Calculated properties

SOGGA predicts that GaCr2N (R3m, rhombohedral) (without spin polarization) has a volume of 10.6 A^3/atom.